Computed values

At the r2SCAN+SOC level, the (0 1 0) surface of Pb₃CdSeTe₃ in Cm (11.0 Å thin film) (remark: doubtful: it includes the strain energy of another functional's geometry) shows a specific surface energy of 0.3 J/m^2.
At the r2SCAN+rVV10 level, the (110) surface of Zr2VN2 in C2/m (8.2 Å film) (remark: doubtful: it includes the strain energy of another functional's geometry) shows a specific surface energy of 3.0 J/m^2.
According to DFT (PBEsol), the (0 1 0) surface of Sr₂Ga₂Ge (strontium gallium germanide) in C2/m (4.2 Å thin film) has a specific surface energy of 0.8 J/m^2.
According to HSE06 hybrid DFT, the (0 1 0) surface of ZrNiB₄ (zirconium nickel boride) in Cmmm (9.1 Å thin film) (remark: doubtful: it includes the strain energy of another functional's geometry) has a specific surface energy of 2.8 J/m^2.
At the r2SCAN+rVV10 level, the (101̄0) surface of Rb₂LiCrBr₆ (rubidium lithium chromium bromide) in P3̄m1 (18.9 Å thin film) shows a specific surface energy of 0.2 J/m^2.
According to DFT-LDA, the (0 1 0) surface of Rb₂H₂Te in C2/c (8.9 Å thin film) (remark: doubtful: it includes the strain energy of another functional's geometry) has a specific surface energy of 0.2 J/m^2.
At the AM05 level, the (100) surface of B19 TiAu in Pmma (4.6 Å film) (remark: doubtful: it includes the strain energy of another functional's geometry) shows a specific surface energy of 1.9 J/m^2.
At the HSE06 hybrid DFT level, the (0 1 0) surface of wolframite-type GaTaO₄ in P2/c (11.2 Å thin film) shows a specific surface energy of 1.4 J/m^2.
At the r2SCAN+rVV10 level, the (0 1 0) surface of Ti₃Ir₂NiInAl₂ in Amm2 (12.5 Å thin film) shows a specific surface energy of 3.0 J/m^2.
According to SevenNet-l3i5 (machine-learned potential), the (112̄0) surface of CaTlSbCl₆ in P312 (3.5 Å thin film) has a specific surface energy of 0.2 J/m^2.
According to r2SCAN meta-GGA, the (1 1 0) surface of Pu-Ru compound PuRu in Pm3̄m (11.7 Å thin film) (remark: doubtful: it includes the strain energy of another functional's geometry) has a specific surface energy of 1.3 J/m^2.
According to HSE06 hybrid DFT, the (101̄0) surface of Y₂GaTe (yttrium gallium telluride) in R3̄m (9.3 Å thin film) (remark: doubtful: it includes the strain energy of another functional's geometry) has a specific surface energy of 1.1 J/m^2.
At the HSE06 hybrid DFT level, the (1 0 0) surface of Cu₂MnSiS₄ in I4̄2m (10.6 Å thin film) (remark: doubtful: it includes the strain energy of another functional's geometry) shows a specific surface energy of 1.1 J/m^2.
At the PET-OMat-S (machine-learned potential) level, the (1 1 0) surface of Ti-Rh-Co-Sn compound TiRhCoSn in F4̄3m (4.4 Å thin film) (remark: not the ground state) shows a specific surface energy of 1.3 J/m^2.
At the r2SCAN meta-GGA level, the (1 0 0) surface of Co-Pt-Cu compound CoPt₄Cu₅ in P1̄ (8.5 Å thin film) shows a specific surface energy of 2.0 J/m^2.
At the optB86b-vdW level, the (112̄0) surface of Hf₂GaN (hafnium gallium nitride) in R3̄m (9.5 Å thin film) (remark: doubtful: it includes the strain energy of another functional's geometry) shows a specific surface energy of 2.2 J/m^2.
According to MACE-MPA-0 (machine-learned potential), the (1 0 0) surface of Co-Pt-Ni compound CoPt₃Ni₂ in C2/m (12.9 Å thin film) has a specific surface energy of 1.6 J/m^2.
At the r2SCAN meta-GGA level, the (11-20) surface of KClF6 in R-3 (3.7 Å film) shows a specific surface energy of 0.1 J/m^2.
According to DFT (PBEsol), the (111) surface of PdIn2 in Fm-3m (7.3 Å film) has a specific surface energy of 0.9 J/m^2.
At the DFT (PBEsol) level, the (101̄1) surface of Fe-Ga-Al compound Fe₃GaAl in R3̄m (4.2 Å thin film) shows a specific surface energy of 2.1 J/m^2.
At the DFT-LDA level, the (110) surface of anatase-type ZrO2 in I41/amd (4.2 Å film) (remark: doubtful: it includes the strain energy of another functional's geometry) shows a specific surface energy of 2.0 J/m^2. As measured, ZrO2 (monoclinic, P21/c) has a mean surface energy of 3.4 J/m² (surface enthalpy, anhydrous surface, averaged over facets, calorimetry on nanoparticles).
At the DFT-LDA level, the (1 0 0) surface of Ni-In compound Ni₅In in Cmmm (3.6 Å thin film) (remark: doubtful: it includes the strain energy of another functional's geometry) shows a specific surface energy of 2.2 J/m^2.
At the DFT-LDA level, the (010) surface of Ca3YZr2N6 in C2/m (10.0 Å film) (remark: doubtful: it includes the strain energy of another functional's geometry) shows a specific surface energy of 2.3 J/m^2.
According to HISS, the (0 1 0) surface of GeS₂ in Fdd2 (20.7 Å thin film) (remark: doubtful: it includes the strain energy of another functional's geometry) has a specific surface energy of 0.3 J/m^2.